Simulation summary

According to N12, C6Br6 [P21/c] has a calculated minimum direct energy gap of 2.546 eV.

According to GGA-PBEsol, CuGa2PS2 [I-4m2] (uniaxial [001] strain of +3%) has an electron effective mass of 0.12 m_0.

According to rev-vdW-DF2, V2Pt3Zn [P4/mmm] has a formation energy of -0.6 eV atom⁻¹.

At the r2SCAN+rVV10 level, BP [P63/mmc] (remark: doubtful: two programs disagree under rev-vdW-DF2) shows a unit-cell parameter c of 7.904 Å.

According to DFT-LDA, Y3As2Bi [P-3m1] (17% unlike-species pairs, P3m1 ordering) (remark: doubtful: a label or description may not fit the structure that was computed) has a DOS within ~0.4 eV of EF of 0.178 states/eV per atom.

At the WC level, Ta6Mo [I4/mmm] shows a DOS within ~0.2 eV of EF of 1.161 states/eV per atom.

According to OFR2, Li2HgSiS3Se [Cm] (Cm order with 67% unlike pairs) has a calculated energy gap of 1.7 eV.

According to DFT-LDA, ScAlBr6 [Fm-3m] (fixed ScGaBr6 cell) (remark: doubtful) has a directionally averaged hole effective mass (harmonic mean) of 1.052 m_0.

At the r²SCAN level, ZrTi2SnS8 [C2/m] (+3% shear, axes [010] and [001]) shows a DOS within ~0.4 eV of EF of 0.125 states/eV per atom, a total energy per atom referenced to zero strain of 1.236 meV atom⁻¹ and a shear stress of 0.601 GPa.

At the HSE06+BSE level, C3H5N9 [P-1] (P = 3 GPa) shows an exciton binding energy (lowest direct state) of 0.966 eV and a BSE refractive index at 589 nm of 1.870.

At the SevenNet-0 (machine-learned potential) level, NaLi2IrH6 [P-3m1] shows a softest optical mode frequency at q = 0 (negative if unstable) of -230.6 cm-1.

According to PET-OMat-S (machine-learned potential), Ba4Pt2AuZn [P-6m2] (biaxially strained by +0.8% in the (11-20) plane) has a cell volume per atom of 41 Å³/atom.

At the HSE level, ZrSiO4 [I41/amd] (biaxially strained by +2% in the (110) plane) shows a calculated minimum direct energy gap of 6.698 eV, a total energy per atom referenced to zero strain of 8.648 meV atom⁻¹ and an average in-plane stress (σxx + σyy)/2 (tensile > 0) of 6.493 GPa.

According to PET-OMat-S (machine-learned potential), MoTi2C [Cmcm] has a formation energy of -0.3 eV atom⁻¹.

At the MACE-MPA-0 (machine-learned potential) level, TiW2Al5 [P4/mmm] shows a formation energy of -0.2 eV atom⁻¹.

At the MACE-MPA-0 (machine-learned potential) level, Nb2V2Cr6CoNi [P2/m] shows a cell volume per atom of 13 Å³/atom.